compound & symmetry & functional & remark & alloy formation enthalpy from the I4/mcm parent compounds RbN₃ and RbP₃ [meV per atom] \\
\hline
orthorhombic Rb₂P₅N & Fmmm, No. 69 & PBEsol & doubtful: two programs disagree under PBEsol & 0.096 \\
orthorhombic Rb₂P₃N₃ & Fmmm, No. 69 & r2SCAN & doubtful: the cell and its end members may not have kept one structure & 137.5 \\